{"compound": "gas-phase reaction SiCl3I → SiCl3 + I", "method": "a collision-limit estimate on ωB97M(2)//PBE0-D3(BJ)", "remark": "not checked against measurements", "log₁₀ of the upper-bound high-pressure-limit rate coefficient in s⁻¹ at 200 °C": -16.7, "log₁₀ of the upper-bound high-pressure-limit rate coefficient in s⁻¹ at 300 °C": -10.8, "log₁₀ of the upper-bound high-pressure-limit rate coefficient in s⁻¹ at 400 °C": -6.7}
{"compound": "gas-phase reaction Hf(OMe)3(OtBu) → Hf(OMe)3 + OtBu", "method": "a collision-limit estimate on PBE0-D3(BJ)", "remark": "not checked against measurements", "log₁₀ of the upper-bound high-pressure-limit rate coefficient in s⁻¹ at 200 °C": -31.2, "log₁₀ of the upper-bound high-pressure-limit rate coefficient in s⁻¹ at 300 °C": -22.0, "log₁₀ of the upper-bound high-pressure-limit rate coefficient in s⁻¹ at 400 °C": -15.5}
{"compound": "gas-phase reaction SiF4(NHMe2) → SiF4 + HNMe2", "method": "a collision-limit estimate on CCSD(T)//PBE0-D3(BJ)", "remark": "not checked against measurements", "log₁₀ of the upper-bound high-pressure-limit rate coefficient in s⁻¹ at 200 °C": 12.8}
{"compound": "gas-phase reaction WOCl4(py) → WOCl4 + pyridine", "system": "py: pyridine", "method": "a collision-limit estimate on ωB97M-V//PBE0-D3(BJ)", "remark": "not checked against measurements", "log₁₀ of the upper-bound high-pressure-limit rate coefficient in s⁻¹ at 200 °C": 7.9, "log₁₀ of the upper-bound high-pressure-limit rate coefficient in s⁻¹ at 300 °C": 9.8, "log₁₀ of the upper-bound high-pressure-limit rate coefficient in s⁻¹ at 400 °C": 11.1}
{"compound": "gas-phase reaction Ir(CO)4 → Ir(CO)3 + CO", "method": "a collision-limit estimate on ωB97M(2)//PBE0-D3(BJ)", "remark": "not checked against measurements", "log₁₀ of the upper-bound high-pressure-limit rate coefficient in s⁻¹ at 200 °C": 4.3, "log₁₀ of the upper-bound high-pressure-limit rate coefficient in s⁻¹ at 300 °C": 6.7, "log₁₀ of the upper-bound high-pressure-limit rate coefficient in s⁻¹ at 400 °C": 8.5}
{"compound": "gas-phase reaction WCl5(NCMe) → WCl5 + MeCN", "system": "NCMe: acetonitrile", "method": "a collision-limit estimate on r2SCAN-D4//PBE0-D3(BJ)", "remark": "not checked against measurements; spin-orbit coupling is treated only roughly", "log₁₀ of the upper-bound high-pressure-limit rate coefficient in s⁻¹ at 200 °C": 8.2, "log₁₀ of the upper-bound high-pressure-limit rate coefficient in s⁻¹ at 300 °C": 9.7, "log₁₀ of the upper-bound high-pressure-limit rate coefficient in s⁻¹ at 400 °C": 10.7}
{"compound": "gas-phase reaction RhCp(CO)(SMe2) → RhCp(SMe2) + CO", "method": "a collision-limit estimate on ωB97M(2)//PBE0-D3(BJ)", "remark": "not checked against measurements; a ground state's spin is unsure", "log₁₀ of the upper-bound high-pressure-limit rate coefficient in s⁻¹ at 200 °C": -8.3, "log₁₀ of the upper-bound high-pressure-limit rate coefficient in s⁻¹ at 300 °C": -3.5, "log₁₀ of the upper-bound high-pressure-limit rate coefficient in s⁻¹ at 400 °C": -0.1}
{"compound": "gas-phase reaction CI2 → CI + I", "method": "a collision-limit estimate on r2SCAN-D4//PBE0-D3(BJ)", "remark": "not checked against measurements; the program warned about an electronic state", "log₁₀ of the upper-bound high-pressure-limit rate coefficient in s⁻¹ at 200 °C": -6.6, "log₁₀ of the upper-bound high-pressure-limit rate coefficient in s⁻¹ at 300 °C": -2.7, "log₁₀ of the upper-bound high-pressure-limit rate coefficient in s⁻¹ at 400 °C": 0.0}
{"compound": "gas-phase reaction WF5(NEt2) → WF5 + NEt2", "method": "a collision-limit estimate on ωB97M-V//PBE0-D3(BJ)", "remark": "not checked against measurements; unsure, as CCSD(T) disagrees", "log₁₀ of the upper-bound high-pressure-limit rate coefficient in s⁻¹ at 200 °C": -10.7, "log₁₀ of the upper-bound high-pressure-limit rate coefficient in s⁻¹ at 300 °C": -5.3, "log₁₀ of the upper-bound high-pressure-limit rate coefficient in s⁻¹ at 400 °C": -1.4}
{"compound": "gas-phase reaction NbF5(AsH3) → NbF5 + AsH3", "method": "a collision-limit estimate on PBE0-D3(BJ)", "remark": "not checked against measurements; at the collision or kT/h limit", "log₁₀ of the upper-bound high-pressure-limit rate coefficient in s⁻¹ at 200 °C": 13.0}
{"compound": "gas-phase reaction SnMe3(iBu) → SnMe3 + iBu", "method": "a collision-limit estimate on CCSD(T)//PBE0-D3(BJ)", "remark": "not checked against measurements", "log₁₀ of the upper-bound high-pressure-limit rate coefficient in s⁻¹ at 200 °C": -11.8, "log₁₀ of the upper-bound high-pressure-limit rate coefficient in s⁻¹ at 300 °C": -6.3, "log₁₀ of the upper-bound high-pressure-limit rate coefficient in s⁻¹ at 400 °C": -2.4}
{"compound": "the gas-phase reaction YCp2(OSiMe3) → YCp2 + OSiMe3", "method": "a collision-limit estimate on r2SCAN-D4//PBE0-D3(BJ)", "remark": "not checked against measurements", "log₁₀ of the upper-bound high-pressure-limit rate coefficient in s⁻¹ at 200 °C": -39.9, "log₁₀ of the upper-bound high-pressure-limit rate coefficient in s⁻¹ at 300 °C": -29.5, "log₁₀ of the upper-bound high-pressure-limit rate coefficient in s⁻¹ at 400 °C": -22.2}
{"compound": "gas-phase reaction HfCpH3 → HfCpH2 + H", "method": "a collision-limit estimate on CCSD(T)//PBE0-D3(BJ)", "remark": "not checked against measurements", "log₁₀ of the upper-bound high-pressure-limit rate coefficient in s⁻¹ at 200 °C": -18.6, "log₁₀ of the upper-bound high-pressure-limit rate coefficient in s⁻¹ at 300 °C": -12.2, "log₁₀ of the upper-bound high-pressure-limit rate coefficient in s⁻¹ at 400 °C": -7.7}
{"compound": "the gas-phase reaction Cr(C2H4)(CO)5 → Cr(C2H4)(CO)4 + CO", "method": "a collision-limit estimate on r2SCAN-D4//PBE0-D3(BJ)", "remark": "not checked against measurements", "log₁₀ of the upper-bound high-pressure-limit rate coefficient in s⁻¹ at 200 °C": 1.6, "log₁₀ of the upper-bound high-pressure-limit rate coefficient in s⁻¹ at 300 °C": 4.5, "log₁₀ of the upper-bound high-pressure-limit rate coefficient in s⁻¹ at 400 °C": 6.6}
{"compound": "gas-phase reaction SeHBr → SeH + Br", "method": "a collision-limit estimate on r2SCAN-D4//PBE0-D3(BJ)", "remark": "not checked against measurements", "log₁₀ of the upper-bound high-pressure-limit rate coefficient in s⁻¹ at 200 °C": -7.9, "log₁₀ of the upper-bound high-pressure-limit rate coefficient in s⁻¹ at 300 °C": -3.9, "log₁₀ of the upper-bound high-pressure-limit rate coefficient in s⁻¹ at 400 °C": -1.1}
{"compound": "the gas-phase reaction GeCl2(NH3) → GeCl2 + NH3", "method": "a collision-limit estimate on ωB97M(2)//PBE0-D3(BJ)", "remark": "not checked against measurements", "log₁₀ of the upper-bound high-pressure-limit rate coefficient in s⁻¹ at 200 °C": 7.8, "log₁₀ of the upper-bound high-pressure-limit rate coefficient in s⁻¹ at 300 °C": 9.3, "log₁₀ of the upper-bound high-pressure-limit rate coefficient in s⁻¹ at 400 °C": 10.4}